Computed values

crystal	space group	case	theory	surface formation energy [J/m2]
BaLa2O4	Pnma	(100) surface	r2SCAN+rVV10	0.97
TiVMnFe	F-43m	(211) surface plane	r2SCAN meta-GGA	2.40
K₂Ag	P6₃/mmc	(11-22) surface plane	r2SCAN+rVV10	0.04
Cu3Ta2O8	P-1	(112) surface	r2SCAN+U+rVV10	1.15